First-principles data

- NaTl3Te2 (C2/m): r²SCAN+rVV10 bulk modulus 13 GPa
- Li₃CaGa₂ (C2/m, no. 12): r²SCAN net moment 0.00 μB per atom
- AgCd2GaS4 (Pmn21): r²SCAN lattice thermal conductivity along a at 300 K by the Boltzmann equation in r2SCAN 1.95 W/(m K), lattice thermal conductivity along b at 300 K by the Boltzmann equation in r2SCAN 1.81 W/(m K), lattice thermal conductivity along c at 300 K by the Boltzmann equation in r2SCAN 2.03 W/(m K), free path beyond which half of the heat is carried at 300 K by the Boltzmann equation in r2SCAN 85.1 nm, mean lattice thermal conductivity with one isotope of each element at 300 K by the Boltzmann equation in r2SCAN 1.94 W/(m K), share of the heat-carrying phonons' scattering that is by four-phonon collisions at 300 K by the Boltzmann equation in r2SCAN 24.9 %
- Fe5Ir (Cmmm): r²SCAN+DMFT at 600 K with a fixed double counting resistivity's change with a tenth of the assumed scattering rate 10 %, paramagnet's power factor at 600 K by DMFT 0.1 μW/(cm K²), paramagnet's electronic thermal conductivity at 600 K by DMFT 19.9 W/(m K)
- Cs₄IrO₅ (I4, no. 79): r²SCAN energy of formation -1.29 eV per atom
- BiMoO₄ (Cmcm, no. 63): r²SCAN calculated band gap 0.00 eV
- HfTaC₂ (I4₁/amd, no. 141): r²SCAN bulk modulus 293 GPa
- barium tetragermanate-type BaSi₄O₉ (P321, no. 150): HSE06 calculated band gap 6.45 eV
- MnPd7 (Fm-3m), (100) surface: r²SCAN surface energy 1.76 J/m²
- Cu₂Ga₂Te₃S (C2, no. 5), gap: own, wavelength: 589, thickness: 500: r²SCAN calculated height of the onset of absorption above the band gap 0.12 eV, calculated Kane energy of the transition across the least direct gap 2.11 eV, refractive index at 589 nm 3.65, birefringence at 589 nm 0.147
- Li₄Fe(As₃O₉)₂·4H₂O (P1̄, no. 2): r²SCAN+U (remark: the magnetic order is undecided) net moment 0.10 μB per atom
- LiGe3SbTe5 (Cm): r²SCAN density 5.80 g/cm³, energy above competing phases 49 meV/atom, cohesive energy 2.92 eV/atom
- KZnScTe3 (Cmcm): Boltzmann equation in r²SCAN share of the lattice thermal conductivity that is tunnelling between modes at 300 K by the Boltzmann equation in r2SCAN 9.37 %, ratio of the best direction's lattice thermal conductivity to the worst's at 300 K by the Boltzmann equation in r2SCAN 5.43, lattice thermal conductivity in its worst direction at 300 K by the Boltzmann equation in r2SCAN 0.41 W/(m K), mean width of the phonons, as a share of their frequency, at 300 K by the Boltzmann equation in r2SCAN 3.38 %, mean lattice thermal conductivity in r2SCAN at 300 K 1.31 W/(m K)
- CdGaSbS (R3m, no. 160): r²SCAN density 5.13 g/cm³, energy above competing phases 13 meV/atom, cohesive energy 2.86 eV/atom
- Mg₂RuSi₂ (C2/m, no. 12): r²SCAN energy of formation -0.32 eV per atom
- NiTaO₄ (I4₁md, no. 109): r²SCAN+U net moment 0.17 μB per atom
- TiAuAl (P6₃/mmc, no. 194): r²SCAN shear modulus 63 GPa, Young's modulus 164 GPa
- ZnAuGaS3 (P1), (100) surface: r²SCAN+rVV10 (remark: may be polar) surface energy 0.61 J/m²
- Ga₂SnTe (113) (P4̄m2, no. 115): r²SCAN surface energy 0.52 J/m²
- CuMg₃O₄ (I4/mcm, no. 140): r²SCAN volume 9.3 Å³ per atom
- K₂AuSb (Cmcm, no. 63): r²SCAN shear modulus 9 GPa, Young's modulus 23 GPa
- Ti₂ZnIn (P4/mmm, no. 123): r²SCAN density 6.60 g/cm³, energy above competing phases 20 meV/atom, cohesive energy 3.57 eV/atom, states at Fermi level 0.34 per eV per atom
- SrZn2O3 (Cmc21): PBE0 calculated band gap 4.01 eV
- Ba5YO6 (C2/m): r²SCAN phonon-limited resistivity at 300 K along the best direction 39.51 μΩ cm
- Ag₂BeGeSe₄ (I4̄, no. 82): HSE06 calculated band gap 1.73 eV
- Na₆SrBr₈ (Fm3̄m, no. 225): r²SCAN bulk modulus 18 GPa
- V3Te (Pm-3n), wavelength: 790, thickness: 10: r²SCAN least plasma energy over polarisations 3.78 eV, ratio of the second-greatest to the greatest of the three principal plasma energies 1, reflectance at 790 nm 63 %, plasmonic quality −ε1/ε2 at 790 nm 0.00, lightness L* 84, redness a* 1
- LuZn3N3 (P63/mmc): HSE06 static permittivity 20.3
- monoclinic Ag₂CO₃: HSE06 calculated band gap 1.87 eV [measured: band gap = 2.5 eV (monoclinic)]
- Ti₅Al₂C₃ MAX phase: r²SCAN phonon-limited resistivity at 300 K along the best direction in r2SCAN, with any correction for spin-orbit coupling 11.12 μΩ cm
- MgTi4N5 (C2/m), double counting: following, bands: r2scan, kelvin: 600, wavelength: 633: r²SCAN+DMFT at 600 K with no U on the anions, paramagnetic, from the conductivity under 0.5 eV plasma energy of the conductivity under 0.5 eV by DMFT 4.92 eV
- Zr₂SbO₂ (I4/mmm, no. 139): r²SCAN calculated band gap 0.00 eV